Calculated properties

| Crystal | Case | Functional | Remark | log10 k (k in s⁻¹) at 400 °C | log10 k (k in s⁻¹) at 600 °C | log10 k (k in s⁻¹) at 800 °C | log10 k (k in s⁻¹) at 1000 °C |
|---|---|---|---|---|---|---|---|
| H-covered Si(110) surface, apart from the reacting sites | reaction SnH3* → SnH* + H2(g) (elimination from an adsorbed fragment; the group's H leaves with one of its own H atoms) at two bonded surface atoms (Ge-SnH3 and Ge-H), 1.25 nm² simulation cell | transition-state theory on rev-vdW-DF2//r2SCAN+rVV10 | not checked against measurements; a higher saddle may lie on the way; the surface rearranged as it relaxed | 4.6 | 6.5 | 7.8 | 8.6 |